At the HSE06 hybrid DFT level, Si on Ga's site with added H near the interface of Al2O3 on GaN(0001) (depth 6.1 Å in the GaN, Ga-polar (0001) face against Al2O3, interface 1) (remark: one site in one model; not checked against measurements) shows a binding energy relative to an isolated H atom with the Fermi level at the conduction band minimum of GaN (positive = bound) of 1.10 eV.
According to DFT (PBEsol), diffusion of the interstitial N along the coincidence interface of tetragonal MoSi2(110) with Ti-terminated TiN(111) (4:9 heterointerface supercell, azimuthal angle 0.1°, misfit strain of 0.9% and 0.6% accommodated in TiN) (remark: the same calculation in r2SCAN missed its lab check; an idealized interface) has a segregation energy of the defect from the MoSi2 lattice interior (negative = trapped at the boundary) of -3.49 eV.